Compound, Case, Functional, Remark, Weight of the assigned motion in the band [%]
"SiO2(101) (α-cristobalite, 4.9 single silanols/nm²)", "band of the bend of OH bonded to Si (mixed with the Si-O stretch of OH bonded to Si; the higher in wavenumber of 2 such; 2 modes per cell) at the reacting site after the step Zn-O-H* + HfCl4 → Zn-O-HfCl3* + HCl (earlier: ZnMe2 binds at O-H and loses Me as CH4, then H2O replaces the grafted group's Me with OH, releasing CH4), 1.6 nm² surface cell", r²SCAN+rVV10, the product may have lower forms, 61
Ru(0001) with no preadsorbed species, "band of the skeletal bend at N bonded to two C and two Ru (mixed with the antisymmetric Ru-N stretch of N bonded to two C and two Ru; skeletal bend at Ru bonded to N and 9 Ru; the lower in wavenumber of 2 such; one mode per cell) at the reacting site after the step Ti(NMe2)4 → Ti(NMe2)3* + NMe2*, 1.0 nm² surface cell", r²SCAN+rVV10, the product may have lower forms, 45